Computed values

1. clean Si(100) surface with the p(2×2) buckled-dimer reconstruction, one impact of a neutral 5 eV F atom, θ_i = 0° from the normal, aim point 0.1 Å off the topmost Si, impact parameter b = 0.10 Å (top Si) and 1.82 Å (Si, 1.4 Å deep), T_slab = 0 K, at peak projectile force F_max: RPBE on r2SCAN geometries (remark: not checked against measurements; one trajectory, not a mean) potential energy change ΔE_pot from the resting slab and far-off projectile 2.24 eV